ScAlPb4Nb2O12 in Amm2, no. 38 | TPSS (remark: doubtful) | average electron effective mass 0.93 mₑ
ordered InTe0.125Se0.125S0.75 in Cm, no. 8, neutral V_{In} (site 3 of 6), calculated in a cell of 32 atoms | GGA-PBE | average outward displacement of the defect's nearest neighbors 0.220 Å | greatest distance moved by any host atom 0.717 Å
Na2PS3 in C2/m, no. 12, Ba_{Na} (site 2 of 2), sublattice concentration 1/12 | GGA-PBE | theoretical largest energy gap near the Fermi level 2.311 eV | theoretical ε(lowest unoccupied) − ε(highest occupied) 0.000 eV
Cs2AgAuI3Cl3 in Fmm2 | DFT-LDA | average electron effective mass 0.54 mₑ
platinum telluride (PtTe) in R-3m, no. 166, (11-20) surface plane, 7.9-Å-thick slab | GGA-PBE | electron work function 4.75 eV
iron nickel boride (Fe5Ni3B4) in Pm, no. 6 | GGA-PBE | DOS within ~0.4 eV of E_F 0.746 states/eV per atom | spin polarization ratio near the Fermi energy -32.03 % | maximum atom-resolved spin moment 1.995 Bohr magnetons | enthalpy of mixing ΔH_mix from the I4/mcm end members Ni2B and Fe2B 42.86 meV atom⁻¹
HgZn3S4 in Cm, (010) surface, 5.9 Å film | HSE06@PBE | theoretical band-gap energy 3.09 eV
ordered Al1.5In0.5O3 in Pc, no. 7 | MACE-MPA-0+D3(BJ) (machine-learned potential) | G_VRH 116.0 GPa | VRH Young's modulus 295.7 GPa | highest phonon frequency at q = 0 for the cell used in the calculation 736.7 cm⁻¹ | enthalpy of mixing ΔH_mix from the Pbcn end members In2O3 and Al2O3 31.37 meV atom⁻¹ | Poisson's ratio (Voigt–Reuss–Hill average) 0.275 | v_L (polycrystal) 8.443 km s⁻¹
CoPtGeSi in Pm, no. 6, Ga_{Si} (site 1 of 2), doped with 12.5% gallium | r²SCAN | DOS within ~0.4 eV of E_F 0.264 states/eV per atom
tetragonal PbWO4, (001) surface plane, 9.0-Å-thick slab | GGA-PBE | conduction band minimum below the vacuum level 3.88 eV
ruthenium manganese oxide (RuMnO4) in Cmmm, no. 65, Cl_{O} (next to 1 Mn and 2 Ru), doped with 6.25% chlorine | GGA-PBEsol (remark: doubtful) | lattice parameter a 6.282 Å | b 6.609 Å | c-axis lattice parameter 2.920 Å | mean distance between the dopant and its 3 nearest neighbours 2.208 Å | ΔV/V (per-atom volumes) 4.037 %
ordered CdSe0.25S0.75 in P-43m, no. 215 | PET-OMat-S (machine-learned potential) | highest phonon frequency at q = 0 for the cell used in the calculation 261.4 cm⁻¹ | enthalpy of mixing ΔH_mix from the F-43m end members CdS and CdSe 4.451 meV atom⁻¹
intermetallic AgAl in R-3m, no. 166, (10-11) surface plane, 5.1-Å-thick slab | PW91 | surface energy 0.89 J/m^2
SnGeSi4 in P3m1, no. 156, (11-20) surface plane, 4.0-Å-thick slab passivated with hydrogen | r²SCAN | conduction band minimum below the vacuum level 2.93 eV
Hf2Ti7 in Amm2 | PET-OMat-S (machine-learned potential) | G_VRH 54.16 GPa | VRH Young's modulus 137.7 GPa | Poisson's ratio (Voigt–Reuss–Hill average) 0.271 | v_L (polycrystal) 4.974 km s⁻¹ | isotropic aggregate V_S 2.788 km s⁻¹ | θ_D from the mean sound velocity 350.4 K
cadmium mercury telluride (Cd2HgTe3) in I-4m2, no. 119, (100) surface plane, 9.4-Å-thick slab | DFT-LDA | theoretical lowest direct bandgap 0.973 eV